DFT results

crystal	symmetry	system	functional	remark	result
MoCrB$_2$(110) slab	#109	slab thickness = 6.4 Å	WC	doubtful	electron work function 4.8 eV
TiSiC2	P63mc	(11-20) surface, 6.4 Å film	PBEsol	-	calculated energy band gap 0.8 eV
orthorhombic TlF	#57	ultrathin sheet, thickness of 2 layers	LDA	-	VBM depth below vacuum 5.9 eV
Ru$_2$Pt	#71	neutral Ru antisite on the Pt site, periodic cell with 27 atoms	r²SCAN	-	mean outward relaxation of the nearest neighbours around the defect -0.038 Å; displacement d$_{max}$ of the most displaced host atom 0.045 Å
ordered In$_{0.75}$Ga$_{0.25}$Se	#6	ultrathin sheet, thickness of 2 layers	HSEsol	-	calculated energy band gap 1.7 eV
ZnSnO$_3$	#155	Ag-on-Zn substitution, dopant: Ag, 12.5%	PBE	-	net spin magnetic moment per cell 1 μB; largest atomic spin magnetic moment 0.402 μB
NaBiO2	C2/c	-	r²SCAN	doubtful: it includes the strain energy of another functional's geometry	formation enthalpy -1.5 eV per atom
ScLa2FeO6	R-3	-	CHGNet 0.3.0 (machine-learned potential)	not the ground state	atomic volume 13 Å³/atom